First-principles data

Cu4AuZr (No. 216), biaxial ε∥ = +0.8%, (111) plane by PET-MAD-S 1.6 (machine-learned potential) → average volume per atom 14 Å³ per atom
Al4Cu3Ag (No. 65) by r2SCAN+SOC → average volume per atom 14 Å³ per atom
AlHg2CuSe4 (No. 121) by r²SCAN → average volume per atom 25 Å³ per atom
Hf2Zr2CN (Cmmm) by r²SCAN → average volume per atom 16 Å³ per atom
SnIn3AgAu (No. 25) by PBEsol → average volume per atom 24 Å³ per atom
K2NaF3 (No. 139) by PBEsol → average volume per atom 17 Å³ per atom
CaAgSCl (R-3m) by r2SCAN+D3(BJ) → average volume per atom 23 Å³ per atom
Cu2AuPtPd (No. 8), external pressure of 5 GPa by PBEsol → average volume per atom 14 Å³ per atom
LuLa3S6 (No. 156) by SCAN0 → average volume per atom 26 Å³ per atom
MgC2 (No. 136) by r2SCAN+rVV10 → average volume per atom 13 Å³ per atom
AlB2P2As (No. 119) by r2SCAN+D4 → average volume per atom 15 Å³ per atom
zinc-blende CoN by BEEF-vdW → average volume per atom 10 Å³ per atom